At the ωB97M-V//ωB97X-D3(BJ) level, gaseous Si(NMe2)3⁺ (cation of: tris(dimethylamido)silicon) shows a ground-state spin multiplicity of 1.
According to ωB97M-V//ωB97X-D3(BJ), gaseous VH4⁻ (anion of: vanadium tetrahydride) has a ground-state spin multiplicity of 3.
At the ωB97M-V//ωB97X-D3(BJ) level, gaseous CoHCl2⁻ (anion of: dichlorohydridocobalt) shows a ground-state spin multiplicity of 4.
According to ωB97M-V//PBE0-D3(BJ), gaseous V(NEtMe)4 has a ground-state spin multiplicity of 2.
At the ωB97M-V//PBE0-D3(BJ) level, gaseous VCl2 shows a ground-state spin multiplicity of 4.
At the ωB97M-V//ωB97X-D3(BJ) level, gaseous InCl(NEt2)⁻ (anion of: chloro(diethylamido)indium) shows a ground-state spin multiplicity of 1.
At the ωB97M-V//ωB97X-D3(BJ) level, gaseous SnCl(NMe2)2⁺ (cation of: chlorobis(dimethylamido)tin) (remark: a ground state's spin is unsure) shows a ground-state spin multiplicity of 1.
According to ωB97M-V//PBE0-D3(BJ), gaseous Ru(OAc)3 has a ground-state spin multiplicity of 2.
According to ωB97M-V//ωB97X-D3(BJ), gaseous ScCl2⁺ (cation of: scandium dichloride) has a ground-state spin multiplicity of 1.
According to ωB97M-V//ωB97X-D3(BJ), gaseous Zr(OiPr)3⁻ (anion of: triisopropoxozirconium) has a ground-state spin multiplicity of 1.
At the ωB97M-V//ωB97X-D3(BJ) level, gaseous AlMe(NiPr2)⁻ (anion of: (diisopropylamido)(methyl)aluminium) shows a ground-state spin multiplicity of 1.
At the ωB97M-V//ωB97X-D3(BJ) level, gaseous CoHF2⁻ (anion of: difluorohydridocobalt) shows a ground-state spin multiplicity of 4.